tetragonal PdAg$_{8}$ (100) surface in I4/mmm, 8.6 Å thick layer / r2SCAN+SOC / density of states N(E) averaged over approximately E$_{F}$ ± 0.2 eV: 0.317 states/eV per atom
MgAl2O4 in Cmcm, Cd substituting for Al, 1 in 20 / DFT (LDA) / total magnetization of the cell: 1 Bohr magnetons / highest spin magnetic moment among all atomic sites: 0.268 Bohr magnetons
Cu2CdSnS2Se2 in Fmm2, Ga substituting for Sn, 1 in 4 / r2SCAN+rVV10 / energy of substitution: -0.65 eV
monoclinic NbV$_{2}$Cr$_{21}$ in C2/m / DFT-PBEsol / average volume per atom: 11.5 Å³ per atom
tetragonal VPd$_{2}$Cu (110) surface in P4/mmm, 3.8 Å thick layer / DFT (LDA) / workfunction: 4.73 eV
monoclinic titanium dibromide (TiBr$_{2}$) in C2/m, nanosheet, layer number N = 1 / HSE06+D3 / energy of cleavage: 0.22 J/m²
rhombohedral SrNi$_{4}$O$_{8}$ in R$\bar{3}$m, N incorporated on the Ni sublattice (N$_{\mathrm{Ni}}$) (site 1 of 2), N doping level: 25% / DFT-HSE06 / total magnetization of the cell: 3 Bohr magnetons / highest spin magnetic moment among all atomic sites: 1.975 Bohr magnetons
monoclinic Ba$_{2}$VPO$_{7}$ in Cm, neutral interstitial Ba (Ba$_{\mathrm{i}}$), 33-atom simulation cell / DFT-HSE06 / largest host-atom relaxation distance: 1.701 Å
RhCo in P4/mmm, (101) surface, 10.5 Å film / DFT-r2SCAN / average nearest-neighbor distance: 2.517 Å / distance between the top and bottom atomic planes of the slab: 8.545 Å / shortest nearest-neighbor distance: 2.460 Å
scandium iodide (ScI$_{3}$), Lu incorporated on the Sc sublattice (Lu$_{\mathrm{Sc}}$) in a sheet, 1/8 substitution / DFT-r2SCAN / electron affinity (EA): 4.05 eV
SrRhNiGa2 in I-4m2 / DFT-r2SCAN / lattice parameter along the a axis: 4.158 Å / lattice parameter c: 10.79 Å
monoclinic Mn$_{2}$Ag$_{2}$AlS$_{6}$ in C2/m / DFT-PBEsol / lattice parameter along the a axis: 5.818 Å / b: 10.13 Å / lattice parameter c: 7.541 Å / density: 4.265 g/cc / average nearest-neighbor distance: 2.309 Å / β (conventional cell): 107.3 deg
NbPt8 in I4/mmm, (001) surface, 5.9 Å film / DFT-HSE06 (remark: doubtful: it includes the strain energy of another functional's geometry) / specific surface energy: 2.31 J/m²
triclinic Ti$_{2}$SnS$_{2}$SeTe$_{3}$ in P1 / r2SCAN+D3(BJ) / E$_{form}$: -0.83 eV/atom
tetragonal KTiF$_{2}$Cl$_{2}$ in P4/mmm, Sr incorporated on the K sublattice (Sr$_{\mathrm{K}}$), 1/4 substitution / DFT-r2SCAN / density of states N(E) averaged over approximately E$_{F}$ ± 0.4 eV: 0.251 states/eV per atom / spin polarization near the Fermi level: 99.86 % / total magnetization of the cell: 5 Bohr magnetons / highest spin magnetic moment among all atomic sites: 0.944 Bohr magnetons
monoclinic W$_{3}$Ta$_{2}$MoAl$_{2}$ in Pm / EAM (force field) / shear modulus (VRH average): 93.01 GPa / VRH-averaged elastic modulus E: 246.4 GPa / frequency of the highest optical mode at Γ in the computed cell: 284.6 1/cm / ΔE$_{mix}$ vs. Pmm2 W$_{3}$Mo$_{3}$Al$_{2}$ and Pmm2 W$_{3}$Ta$_{3}$Al$_{2}$: -6.735 meV/atom / ν$_{H}$: 0.325 / longitudinal wave velocity of the polycrystalline aggregate: 5.283 km s⁻¹
tetragonal BaMg$_{2}$Bi$_{2}$ in I4/mmm, neutral Ba monovacancy (V$_{\mathrm{Ba}}$), pure-element reservoirs, 45-atom supercell / r2SCAN+SOC (remark: doubtful) / defect formation energy: 2.95 eV
trigonal Ge$_{2}$As$_{2}$Te$_{5}$ in P$\bar{3}$m1, Sn incorporated on the Ge sublattice (Sn$_{\mathrm{Ge}}$), Sn doping level: 25% / HISS / theoretical maximum gap around the Fermi energy: 0.338 eV / theoretical E$_{gap}$ (HOMO-LUMO): 0.338 eV
tetragonal Li$_{2}$BaGeO$_{4}$ (100) surface in I$\bar{4}$2m, 5.4 Å thick layer / HISS+SOC (remark: doubtful: it includes the strain energy of another functional's geometry) / specific surface energy: 0.76 J/m²
tetragonal Mg$_{4}$Rh$_{3}$Cu (100) surface in I4/mmm, 8.7 Å thick layer / DFT-HSE06 / density of states N(E) averaged over approximately E$_{F}$ ± 0.2 eV: 0.242 states/eV per atom
monoclinic ZrTi$_{7}$C$_{4}$ in Pm, neutral Ti monovacancy (V$_{\mathrm{Ti}}$) (site 5 of 5), pure-element reservoirs, 36-atom supercell / r2SCAN+D3(BJ)-ATM / defect formation energy: 4.69 eV
rhombohedral Sc$_{2}$TiVO$_{6}$ in R3 / DFT-r2SCAN (remark: not the ground state) / theoretical maximum gap around the Fermi energy: 0.651 eV / theoretical E$_{gap}$ (HOMO-LUMO): 0.651 eV
hcp silver, Li at a substitutional site (Li$_{\mathrm{Ag}}$), Li doping level: 4.17% / DFT-r2SCAN (remark: doubtful) / density of states N(E) averaged over approximately E$_{F}$ ± 0.4 eV: 0.230 states/eV per atom
tetragonal Ba$_{2}$GaBi$_{5}$ in I4mm, Sb incorporated on the Bi sublattice (Sb$_{\mathrm{Bi}}$) (12-fold site), 1/20 substitution / DFT (LDA) (remark: doubtful: it includes the strain energy of another functional's geometry) / energy of substitution: 0.05 eV
tetragonal CaLa$_{2}$O$_{2}$ (101) surface in I4/mmm, 12.0 Å thick layer / DFT-HSE06 / workfunction: 2.03 eV
rhombohedral NiCuAl$_{3}$ in R3m / DFT-r2SCAN / theoretical E$_{g}$: 0.00 eV
Li2CoSnS4 in Pc / DFT-HSE06 / lattice parameter along the a axis: 6.383 Å / b: 6.740 Å / lattice parameter c: 10.21 Å
tetragonal NpRu$_{2}$Si$_{2}$ (100) surface in I4/mmm, 8.2 Å thick layer / DFT-r2SCAN / density of states N(E) averaged over approximately E$_{F}$ ± 0.2 eV: 0.690 states/eV per atom / spin polarization near the Fermi level: 30.16 % / highest spin magnetic moment among all atomic sites: 3.800 Bohr magnetons
YbIr2 in Fd-3m, neutral Ir vacancy, 24-atom cell / DFT-PBEsol / density of states N(E) averaged over approximately E$_{F}$ ± 0.4 eV: 0.879 states/eV per atom
monoclinic IrAsTe in P2$_{1}$/c, neutral As-on-Te antisite defect (As$_{\mathrm{Te}}$), pure-element reservoirs, 24-atom supercell / PET-OMat-S (machine-learned potential) / defect formation energy: 0.17 eV
rhombohedral Sc$_{3}$Hf$_{5}$P$_{8}$ in R$\bar{3}$m / TPSS (remark: doubtful: it includes the strain energy of another functional's geometry) / E$_{form}$: -1.43 eV/atom
tetragonal Na$_{4}$InBr$_{5}$ (110) surface in I4/m, 13.5 Å thick layer / DFT (LDA) / valence band maximum below the vacuum level: 4.83 eV